Calculated properties

Within r2SCAN, Si substituting for Mo at the Σ9 (114)[1-10] symmetric tilt grain boundary in bcc Mo (one Si atom per 0.21 nm² of boundary, pulled along its normal at 0 K with the lateral lattice held, 36-site bicrystal 4.5 Å across at its narrowest with boundaries 14 Å apart, strain counted from the clean bicrystal's length) is found to have a distance between the Mo-Mo neighbours that the load stretches most (at the highest stress) of 4.33 Å, a radius of the largest void, to the nearest nucleus (at the highest stress) of 2.4 Å and a largest lateral slip between neighbouring atoms (at the highest stress) of 0.1 Å.